formula	symmetry	method	result
Hf2TiPt4Sb4	I-42m	DFT-r2SCAN	strongest Raman line 170 cm-1; strongest Raman line percent of area 21; strongest Raman line efficiency 1400 ×10⁻⁹ per cm per sr; total Raman efficiency 6700 ×10⁻⁹ per cm per sr; mean electronic permittivity 16.41
Ba2Cu3VS6	C2/c	DFT-r2SCAN	strongest Raman line 405 cm-1; strongest Raman line percent of area 39; strongest Raman line efficiency 17000 ×10⁻⁹ per cm per sr; total Raman efficiency 43000 ×10⁻⁹ per cm per sr; mean electronic permittivity 7.98
GaZrSbO6	P42nm	DFT-r2SCAN	strongest Raman line 626 cm-1; strongest Raman line percent of area 22; strongest Raman line efficiency 83 ×10⁻⁹ per cm per sr; total Raman efficiency 370 ×10⁻⁹ per cm per sr; mean electronic permittivity 4.26
SrLa5F17	P1	DFT-r2SCAN	strongest Raman line 393 cm-1; strongest Raman line percent of area 8; strongest Raman line efficiency 7.6 ×10⁻⁹ per cm per sr; total Raman efficiency 91 ×10⁻⁹ per cm per sr; mean electronic permittivity 2.63
CsAg(NO3)2	C2/m	DFT-r2SCAN	strongest Raman line 102 cm-1; strongest Raman line percent of area 44; strongest Raman line efficiency 240 ×10⁻⁹ per cm per sr; total Raman efficiency 540 ×10⁻⁹ per cm per sr; mean electronic permittivity 2.59
Sr4Bi6O19	I23, No. 197	DFT-r2SCAN	strongest Raman line 539 cm-1; strongest Raman line percent of area 28; strongest Raman line efficiency 1100 ×10⁻⁹ per cm per sr; total Raman efficiency 3700 ×10⁻⁹ per cm per sr; mean electronic permittivity 4.47
AlB2-type ScB2	P6/mmm, No. 191	DFT-r2SCAN	strongest Raman line 759 cm-1
SrLa2ZrO6	R3, No. 146	DFT-r2SCAN	strongest Raman line 226 cm-1; strongest Raman line percent of area 27; strongest Raman line efficiency 150 ×10⁻⁹ per cm per sr; total Raman efficiency 550 ×10⁻⁹ per cm per sr; mean electronic permittivity 4.08
Mg2GaPN4	Pmn21, No. 31	DFT-r2SCAN	strongest Raman line 601 cm-1; strongest Raman line percent of area 23; strongest Raman line efficiency 61 ×10⁻⁹ per cm per sr; total Raman efficiency 260 ×10⁻⁹ per cm per sr; mean electronic permittivity 4.36
Ba2LaBiO6	C2/m, No. 12	DFT-r2SCAN	strongest Raman line 646 cm-1; strongest Raman line percent of area 54; strongest Raman line efficiency 1400 ×10⁻⁹ per cm per sr; total Raman efficiency 2600 ×10⁻⁹ per cm per sr; mean electronic permittivity 4.45
NaMg4V3O12	I-42d, No. 122	DFT-r2SCAN	strongest Raman line 890 cm-1; strongest Raman line percent of area 29; strongest Raman line efficiency 170 ×10⁻⁹ per cm per sr; total Raman efficiency 610 ×10⁻⁹ per cm per sr; mean electronic permittivity 3.46
MgAl4S7	Pmn21, No. 31	DFT-r2SCAN	strongest Raman line 235 cm-1; strongest Raman line percent of area 26; strongest Raman line efficiency 220 ×10⁻⁹ per cm per sr; total Raman efficiency 860 ×10⁻⁹ per cm per sr; mean electronic permittivity 4.09
AgCd2GaS4	Pmn21	DFT-r2SCAN	strongest Raman line 234 cm-1; strongest Raman line percent of area 19; strongest Raman line efficiency 330 ×10⁻⁹ per cm per sr; total Raman efficiency 1800 ×10⁻⁹ per cm per sr; mean electronic permittivity 5.71
InSnO2F	P4mm, No. 99	r²SCAN+rVV10 and r²SCAN	strongest Raman line 181 cm-1; strongest Raman line percent of area 51; strongest Raman line efficiency 370 ×10⁻⁹ per cm per sr; total Raman efficiency 730 ×10⁻⁹ per cm per sr; mean electronic permittivity 4.49
Ba3V4O13	C2/c	DFT-r2SCAN	strongest Raman line 968 cm-1; strongest Raman line percent of area 22; strongest Raman line efficiency 190 ×10⁻⁹ per cm per sr; total Raman efficiency 860 ×10⁻⁹ per cm per sr; mean electronic permittivity 3.32
CsCu3O2	P-3m1, No. 164	DFT-r2SCAN	strongest Raman line 512 cm-1; strongest Raman line percent of area 74; strongest Raman line efficiency 77 ×10⁻⁹ per cm per sr; total Raman efficiency 100 ×10⁻⁹ per cm per sr; mean electronic permittivity 4.49